DFT results

Task: estimate the r2SCAN result for Pd migration by the interstitial mechanism in NbB2 (P6/mmm).
Answer: magnetic moment of the palladium atom in the minimum-energy configuration 0 μ_B, defect-induced volume change upon relaxation, lowest-energy state 23.6 Å³ and nearest palladium-boron separation in the lowest-energy state 2.01 Å

Q: What does r2SCAN give for Pd hopping between interstitial positions in hexagonal Ta2AlC (P63/mmc, #194)?
A: The μ(Pd) at the transition state is 0 μ_B, the saddle-point relaxation volume is 13.6 Å³, the shortest Pd–Al separation in the transition-state geometry is 2.26 Å and the shortest Pd–Ta separation in the transition-state geometry is 2.58 Å.